DFT-r2SCAN predicts that a random substitutional alloy of Zr0.5Hf0.5Ge2 (Cmcm) has an average zirconium–germanium nearest-neighbour (NN) separation of 2.89 Å and an average hafnium–germanium nearest-neighbour (NN) separation of 2.88 Å.

DFT-r2SCAN gives a random substitutional alloy of AgAl(S0.625Se0.375)2 (I-42d) an average silver–sulfur nearest-neighbour (NN) separation of 2.57 Å, an average silver–selenium nearest-neighbour (NN) separation of 2.67 Å, an average aluminum–sulfur nearest-neighbour (NN) separation of 2.27 Å and an average aluminum–selenium nearest-neighbour (NN) separation of 2.38 Å.

DFT-r2SCAN gives a random alloy of Zr2Si0.5Ir0.5 (I4/mcm) an average zirconium–silicon nearest-neighbour (NN) separation of 2.82 Å, an average zirconium–iridium nearest-neighbour (NN) separation of 2.83 Å, an average NN distance d(Si–Si) of 2.74 Å, an average silicon–iridium nearest-neighbour (NN) separation of 2.71 Å and an average NN distance d(Ir–Ir) of 2.76 Å.

DFT-r2SCAN gives a random substitutional alloy of MgSi0.125Ge0.875N2 (Pna21) an average silicon–nitrogen nearest-neighbour (NN) separation of 1.76 Å and an average germanium–nitrogen nearest-neighbour (NN) separation of 1.86 Å.

DFT-r2SCAN gives a random alloy of AlP0.923N0.077 (F-43m) an average aluminum–phosphorus nearest-neighbour (NN) separation of 2.37 Å and an average aluminum–nitrogen nearest-neighbour (NN) separation of 2.00 Å.

DFT-r2SCAN predicts that a random substitutional alloy of Ba0.9Sr0.1MoO4 (I41/a) has an average barium–oxygen nearest-neighbour (NN) separation of 2.76 Å and an average strontium–oxygen nearest-neighbour (NN) separation of 2.66 Å.

DFT-r2SCAN gives a random alloy of LaRh1.5Co0.5Ge2 (I4/mmm) an average rhodium–germanium nearest-neighbour (NN) separation of 2.46 Å and an average cobalt–germanium nearest-neighbour (NN) separation of 2.38 Å.

r²SCAN+U gives a random substitutional alloy of Fe0.75Sc0.25F3 (R-3c) an average iron–fluorine nearest-neighbour (NN) separation of 1.94 Å and an average scandium–fluorine nearest-neighbour (NN) separation of 2.01 Å.

DFT-r2SCAN gives a random substitutional alloy of Zr0.938Mn0.062O2 (P21/c) an average zirconium–oxygen nearest-neighbour (NN) separation of 2.16 Å and an average manganese–oxygen nearest-neighbour (NN) separation of 2.10 Å.

r²SCAN+rVV10 gives a random alloy of SnS0.625Se0.375 (Pnma) an average tin–sulfur nearest-neighbour (NN) separation of 2.64 Å and an average tin–selenium nearest-neighbour (NN) separation of 2.76 Å.

DFT-r2SCAN gives a random substitutional alloy of B0.733Ni0.267As (F-43m) an average boron–arsenic nearest-neighbour (NN) separation of 2.08 Å and an average nickel–arsenic nearest-neighbour (NN) separation of 2.26 Å.

DFT-r2SCAN gives a random substitutional alloy of Ge0.738Ti0.262O2 (P42/mnm) an average germanium–oxygen nearest-neighbour (NN) separation of 1.89 Å and an average titanium–oxygen nearest-neighbour (NN) separation of 1.95 Å.

DFT-r2SCAN gives a random substitutional alloy of CuAl0.125In0.875Se2 (I-42d) an average aluminum–selenium nearest-neighbour (NN) separation of 2.43 Å and an average indium–selenium nearest-neighbour (NN) separation of 2.62 Å.

DFT-r2SCAN gives a random substitutional alloy of CoRuMnSn (Fm-3m) an average cobalt–manganese nearest-neighbour (NN) separation of 2.62 Å, an average cobalt–tin nearest-neighbour (NN) separation of 2.62 Å, an average ruthenium–manganese nearest-neighbour (NN) separation of 2.66 Å and an average ruthenium–tin nearest-neighbour (NN) separation of 2.67 Å.

DFT-r2SCAN predicts that a random substitutional alloy of Cu2ZnGe0.625Sn0.375S4 (I-42m) has an average germanium–sulfur nearest-neighbour (NN) separation of 2.27 Å and an average tin–sulfur nearest-neighbour (NN) separation of 2.43 Å.

DFT-r2SCAN predicts that a random substitutional alloy of ZnO0.978Te0.022 (F-43m) has an average zinc–oxygen nearest-neighbour (NN) separation of 1.98 Å and an average zinc–tellurium nearest-neighbour (NN) separation of 2.48 Å.

DFT-r2SCAN predicts that a random alloy of Ta0.5Mo0.5 (Im-3m) has an average NN distance d(Ta–Ta) of 2.83 Å, an average tantalum–molybdenum nearest-neighbour (NN) separation of 2.78 Å and an average NN distance d(Mo–Mo) of 2.76 Å.

DFT-r2SCAN gives a random substitutional alloy of CuAl0.75Ga0.25Se2 (I-42d) an average aluminum–selenium nearest-neighbour (NN) separation of 2.41 Å and an average gallium–selenium nearest-neighbour (NN) separation of 2.43 Å.

r²SCAN+rVV10 predicts that a random substitutional alloy of InAsSb (Sb content 24.4%) (F-43m) has an average indium–arsenic nearest-neighbour (NN) separation of 2.65 Å and an average indium–antimony nearest-neighbour (NN) separation of 2.79 Å.

r²SCAN+rVV10 predicts that a random substitutional alloy of Pb0.938Cr0.062S (Fm-3m) has an average lead–sulfur nearest-neighbour (NN) separation of 2.97 Å and an average chromium–sulfur nearest-neighbour (NN) separation of 2.69 Å.

DFT-r2SCAN gives a random substitutional alloy of Sc0.625Mo0.375N (Fm-3m) an average scandium–nitrogen nearest-neighbour (NN) separation of 2.21 Å and an average molybdenum–nitrogen nearest-neighbour (NN) separation of 2.21 Å.

DFT-r2SCAN gives a random alloy of MnAl0.75Mg0.25Ge (P4/nmm) an average manganese–aluminum nearest-neighbour (NN) separation of 2.66 Å, an average manganese–magnesium nearest-neighbour (NN) separation of 2.79 Å, an average aluminum–germanium nearest-neighbour (NN) separation of 2.69 Å and an average magnesium–germanium nearest-neighbour (NN) separation of 2.71 Å.

r²SCAN+rVV10 gives a random alloy of Mo0.85Ru0.15S2 (R3m) an average molybdenum–sulfur nearest-neighbour (NN) separation of 2.41 Å and an average ruthenium–sulfur nearest-neighbour (NN) separation of 2.37 Å.

DFT-r2SCAN predicts that a random substitutional alloy of ZnGeAsP (I-42d) has an average zinc–arsenic nearest-neighbour (NN) separation of 2.44 Å, an average zinc–phosphorus nearest-neighbour (NN) separation of 2.37 Å, an average germanium–arsenic nearest-neighbour (NN) separation of 2.43 Å and an average germanium–phosphorus nearest-neighbour (NN) separation of 2.35 Å.